F6GePu (space group #225) was studied in r²SCAN, where its calculated band gap equals 0.93 eV.

C10H24Br3HgN (space group #2) was studied in HSE06, where its calculated band gap equals 3.98 eV.

SrSnS2 (space group Cm) was studied in HSE06, where its calculated band gap equals 0.84 eV.

Within r²SCAN, AsO4Sb (space group #14) is found to have a calculated band gap of 3.40 eV.

Within HSE06, Na3NiO3 (space group #2) is found to have a calculated band gap of 3.17 eV.

Pt3Si2Sr (space group #191) was studied in HSE06, where its calculated band gap equals 0.00 eV.

Within HSE06, C16H26N2S2 (space group #2) is found to have a calculated band gap of 4.06 eV.

Within HSE06, C2H3N3O5SZn2 (space group #62) is found to have a calculated band gap of 6.50 eV.

Within HSE06, NiNb4S8 (space group P63/mmc) is found to have a calculated band gap of 0.00 eV.

Pd7AgTe2 (space group I4/mmm) was studied in r²SCAN, where its calculated band gap equals 0.00 eV.

Within HSE06, GdLiMnO3 (space group #63) is found to have a calculated band gap of 1.04 eV.

Within HSE06, AsPdRbS4 (space group #140) is found to have a calculated band gap of 2.62 eV.

Within r2SCAN+rVV10, Cs3CeCu2Cl9 (space group P-3m1) is found to have a calculated band gap of 0.00 eV.

RbSe4SiTm (space group #11) was studied in HSE06 (remark: 4f levels left out), where its calculated band gap equals 2.77 eV.

Within HSE06, SrLaMnTiO6 (space group Pc) is found to have a calculated band gap of 2.02 eV.

Within HSE06, Ni3Rh4Si (space group #139) is found to have a calculated band gap of 0.00 eV.

Within HSE06, Au3Bi4Y3 (space group #220) is found to have a calculated band gap of 0.75 eV.

C7H16N8O4S2 (space group C2) was studied in HSE06, where its calculated band gap equals 4.32 eV.

Within r²SCAN, Ir3Sn5Sr2 (space group #72) is found to have a calculated band gap of 0.00 eV.

Cl9LiRb3Sc2 (space group #164) was studied in HSE06, where its calculated band gap equals 0.00 eV.

Within HSE06, Ca3CoN3 (space group #176) is found to have a calculated band gap of 2.05 eV.

SrAl2Te4 (space group Cccm) was studied in HSE06, where its calculated band gap equals 2.22 eV.

Within r2SCAN+rVV10, La7RuCl12 (space group R-3) is found to have a calculated band gap of 0.29 eV.

Within HSE06, Rb2S6Y2Zr (space group #12) is found to have a calculated band gap of 2.85 eV.